Calculated properties

YGaTe2 (space group #166) by r²SCAN+rVV10 → average Y Bader charge 1.82 e, average Ga Bader charge 0.47 e, average Te Bader charge -1.15 e
Np4Ru7Ge6 (space group #229) by r²SCAN → total magnetic moment per atom 0.65 μ_B/atom
Ca3Ni6PtC2 (space group #166) by r²SCAN → optical reflectivity R at 450 nm 45 %, optical reflectivity R at 550 nm 53 %, optical reflectivity R at 633 nm 53 %, optical reflectivity R at 650 nm 53 %
C22H18N2O4 (space group #2) by r²SCAN+rVV10 → distance to the convex hull 192 meV per atom, cohesion energy 5.24 eV per atom, ρ_calc 1.45 g/cm^3
Co2RuGa4 (space group #139) by r²SCAN → formation energy per atom -0.21 eV per atom
HgIn4As4Se (space group #160) by HSE → calculated bandgap energy 0.30 eV
C6H22B10Ge2 (space group P2/c) by r²SCAN+rVV10 → Vzz(Ge) 15.5 ×10²¹ V/m², ηQ(Ge) 0.26, magnitude of the Ge quadrupole coupling constant 73.4 MHz, highest Ge NQR frequency 12.2 MHz
K5NaBr6 (space group #12) by r²SCAN+rVV10 → average K Bader charge 0.83 e, average Na Bader charge 0.89 e, average Br Bader charge -0.84 e
TlCd3O4 (space group Pmn21) by r²SCAN → density of states at the Fermi level with spin-orbit coupling 0.23 per eV per atom
C18H14F4I2N2S2 (space group #2) by HSE → calculated direct gap Eg^dir 4.46 eV, calculated band gap in the presence of spin-orbit coupling 4.43 eV, calculated min. direct gap (incl. SOC) 4.47 eV
Ag3HBr4 (space group #4) by r²SCAN+rVV10 → average electron effective mass 0.30 m₀
ordered Ag3In0.8Al0.2 (space group #123) by r²SCAN → maximum ρλ over the transport axes 11.2 ×10⁻¹⁶ Ω m²